Calculated properties

With PBE0-D3(BJ)//ωB97X-D3(BJ), we obtain for the product complex of the gas-phase ligand exchange V(N(CH3)2)4 + AlCl3 → V(N(CH3)2)3Cl + Al(N(CH3)2)Cl2 (doublet) (remark: not checked against measurements) a H − H(separated reactants) at 298 K of -179.9 kJ/mol. Calculations on the reaction Hf-O + H2 → Hf-H + H-O of one molecule with one Hf-O bond in amorphous HfAl2O5 (at one 2.11 Å bond picked as typical, with the attacked Hf bonded to 8 O, and the leaving O to 2 Al and 1 Hf at angles of 106° and 113° to the bond) with rev-vdW-DF2 on r2SCAN+rVV10 geometries (remark: barely checked against measurements; a learned potential made the glass; other bonds change too; probably about 0.2 eV too low, to judge by coupled cluster on molecules; the search is unsure in glasses with a metal; the attacked bond doesn't fully break) yield a transition state energy E_TS (referenced to the free gas and pristine glass) of 2.57 eV and an activation energy E_a from the lowest-energy pre-reaction state at the bond of 0.94 eV. With rev-vdW-DF2, we obtain for the band of the antisymmetric deformation of CH3 bonded to N (the higher in wavenumber of 2 such; 3 modes per cell) at the reacting site after the step Si-H* + Hf(NEtMe)4 → Si-Hf(NEtMe)3* + HNEtMe on Si0.5Ge0.5(100)-(2×1), with one H on each dimer atom (1.2 nm² cell) (remark: one random arrangement of the alloy; the product may have lower forms) an intensity-weighted mean harmonic frequency of 1451 cm^-1. With r2SCAN+rVV10, we obtain for Pca2₁ ZrO2 with an uncompensated oxygen-vacancy concentration of 3.12% of the O sublattice ((001) film at 0% biaxial strain, Zr32O62 cell, uniform polarization reversal with the polar and spacer layers swapping roles) (remark: not checked against measurements) a switching barrier E_b of 45.5 meV per formula unit, a ΔE(reversed − initial), same dopant site occupancy of 14.0 meV per formula unit and a half of the polarisation reversal 2P_s along the c-axis of 54.9 μC cm⁻². Calculations on an O atom (bonded to 2 In, 1 Ga and 1 Zn; 2.91 Å from the defect) at an O vacancy holding one H (charge -1; as H on metal; the missing O was bonded to 1 In, 1 Ga and 1 Zn; nearest metals Zn at 1.7 Å, In at 1.9 Å, Ga at 2.3 Å, Ga at 2.6 Å and Ga at 3.1 Å) in amorphous InGaZnO4 with r2SCAN (remark: not checked against measurements; a learned potential made the glass; it may ionize in a larger cell; metals trap two of the electrons, and in HSE06 such forms are almost never as stable as charge +1; without the cell's charged background, about 0.2 eV higher per unit of positive charge; with the core hole its sign may differ) yield an O 1s binding energy shift in the initial-state approximation, relative to the O mean in the pristine film of 0.49 eV and an initial-state contribution to the O 1s binding energy shift, referenced to the same atom with no defect present of 0.14 eV. With r2SCAN, we obtain for the (211) surface of CaO [Fm-3m] (15.6 Å slab, relaxed in the 1×1 cell, cut between atomic planes 0.98 Å apart, with Ca and O outermost on both sides, for the O atom 2.40 Å below the outermost atom) a vertical shift from the bulk lattice site (positive towards the vacuum) of -0.01 Å, a displacement parallel to the surface from the ideal bulk site of 0.10 Å, a Bader charge of -1.52 e and a minimum O-Ca distance of 2.317 Å. With HSE06 ΔSCF on r2SCAN geometries, we obtain for Sc on Ga's site next to interstitial F in wurtzite GaN [P63mc] (charge -1, atom: F with 1 Sc at 1.97 Å, 2 Ga at 2.01 Å and 6 N at 2.32 to 2.47 Å, part of the defect) (remark: such values missed their lab check, which had only other elements) a F 1s binding energy minus that of fluorine substituting for nitrogen in charge state +2 of -3.44 eV. With rev-vdW-DF2, we obtain for the band of the scissor of GeH2 bonded to two Ge (one mode per cell) at the reacting site after the step Ge2H6(g) → Ge2H5* + H* (at the two atoms of one dimer (bare Si and bare Ge)) on otherwise H-terminated Si(001)-2×1 (2.4 nm² cell) (remark: not checked against measurements; the product may have lower forms) an IR intensity per cell from the dynamic dipole normal to the surface of 25 km/mol. Calculations on 1L NbOFCl (NbOI2 prototype) with alternating Cl and F bridges and Cl-bridged metal dimers (uniform polarization reversal at fixed lattice, s is the path length over all atoms) with r2SCAN+rVV10 (remark: not checked against measurements) yield an energy relative to the initial state at s = 0.04 Å of 2.0 meV per 8-atom cell, an energy relative to the initial state at s = 0.08 Å of 6.6 meV per 8-atom cell, an energy relative to the initial state at s = 0.12 Å of 10.3 meV per 8-atom cell, an energy relative to the initial state at s = 0.2 Å of 0.2 meV per 8-atom cell and an energy relative to the initial state at s = 0.26 Å of -4.7 meV per 8-atom cell. Calculations on Ti at the Ga position neighboring a vacancy on the O sublattice in beta-Ga2O3 [C2/m, monoclinic] (on the Ga site with 6 O neighbours at a mean 2.00 Å and the O site with 4 Ga neighbours at a mean 2.01 Å, net spin 0 μB at charge +3 and 1 μB at charge +2) with r2SCAN (remark: one charge is never the lowest (negative U); the pair isn't bound at some charges; from an extrapolated curve; such values missed their lab check) yield an energy released on relaxing charge state +2 from the equilibrium geometry of charge state +3 to its own of 0.77 eV and a Huang–Rhys factor in charge state +2, starting from the geometry of charge state +3 of 15. With HSE06 on r2SCAN geometries, we obtain for an O atom (bonded to 1 In, 1 Ga and 1 Zn at 1.85 to 2.17 Å) in amorphous oxide with a metal composition of In:Ga:Zn = 3:2:1 (defect-free, quenched sample 4) (remark: such values missed their lab check; a learned potential made the glass) a ¹⁷O C_Q of 5.76 MHz. With HSE06 on r2SCAN geometries, we obtain for an O atom (bonded to 4 In at 2.12 to 2.29 Å) in indium gallium oxide (amorphous, 3 In per 1 Ga) (defect-free, quenched sample 7) (remark: such values missed their lab check; a learned potential made the glass) a ¹⁷O C_Q of -1.89 MHz. With TASK, we obtain for a near-interface carbon interstitial in Al2O3/4H-SiC(0001) (1.1 Å into the amorphous Al2O3 from interface 1, the Si face, (0001), of 4H-SiC against Al2O3, bonded to 1 Al + 2 O at charge +2, bonded to 3 Al + 1 O at charge -2) (remark: one site in one model; a metastable level in HSE06; includes a wider rearrangement of the stack; the defect moves or rebonds away from this site; not converged with the cell's size; its depth differs with its charge; the same calculation in HSE06 missed its lab check) a thermodynamic transition level ε(-1/-2) relative to the 4H-SiC valence band maximum of 1.87 eV. With ωB97M-V//ωB97X-D3(BJ), we obtain for the gas-phase protolysis Ta(CH3)Cl2I2 + HI → TaCl2I3 + CH4 (remark: this method missed its lab check on activation energies) a singlet TS enthalpy relative to isolated reactants (T = 298 K) of 38.5 kJ/mol. Calculations on the etch step Cl2(g) → Cl (on 1 O) + Cl (on 1 W) (Cl2 breaking its Cl-Cl bond) on bare m-WO3(001) surface (1.08 nm² cell) with r2SCAN+rVV10 yield a net Bader charge on the reacting W atom at the saddle point of 3.13 e and a net Bader charge on the reacting O atom at the saddle point of -0.78 e. With r2SCAN ΔSCF on r2SCAN+rVV10 geometries, we obtain for an N atom (bonded to 2 C and Zr, and to Cu of the surface; one of 3 alike) of intact adsorbed ZrCp(NMe2)3 on uncovered (111) face of copper (coverage 0.67 per nm²) (remark: not checked against measurements) a core-level N 1s binding-energy shift (relative to N bonded to 2 C and Zr in gaseous ZrCp(NMe2)3, a mean over 3 such atoms, after adding the adsorbate-free surface's work function) of 0.50 eV, an initial-state part of the N 1s shift (relative to N bonded to 2 C and Zr in gaseous ZrCp(NMe2)3, a mean over 3 such atoms, after adding the adsorbate-free surface's work function) of 2.66 eV and a final-state (screening) part of the N 1s shift (relative to N bonded to 2 C and Zr in gaseous ZrCp(NMe2)3, a mean over 3 such atoms, after adding the adsorbate-free surface's work function) of -2.16 eV.